Calculated properties

At the rev-vdW-DF2 on r2SCAN+rVV10 geometries level, isolated Zn atom on free-standing monolayer 1H-MoS₂ containing a tilt grain boundary of misorientation angle 21.8° made of 5- and 7-membered rings with S-S homoelemental bonds (remark: not checked against measurements; the saddle is unconfirmed; a trap on the path costs more to leave) shows a barrier to pass through the sheet from where it lands of 0.50 eV.

According to RPBE on r2SCAN+rVV10 geometries, Sn single atom + V_S(top) + V_S(bottom), nearest pair, in free-standing 1T-SnS₂ monolayer (remark: not checked against measurements; a trap on the path costs more to leave) has a barrier to pass through the sheet from where it lands of 1.01 eV.